DFT results

- As vacancy near the HfO2/Ga-terminated GaAs(001) interface, 7.6 Å into the GaAs from interface 1, the upper cation-terminated (001) face of GaAs against HfO2, at a site bonded to 4 Ga: HSE06 (remark: one site in one model; a metastable level; this method missed its lab check) defect level above the GaAs VBM for a change of charge from +1 to 0 with atoms frozen in the initial-state geometry 1.18 eV, reorganisation energy released in charge state 0 after vertical charge transition from +1 0.50 eV, defect level above the GaAs VBM for a change of charge from 0 to +1 with atoms frozen in the initial-state geometry 0.23 eV, reorganisation energy released in charge state +1 after vertical charge transition from 0 0.44 eV, configuration coordinate displacement ΔQ for the +1/0 transition 6.1 amu^½ Å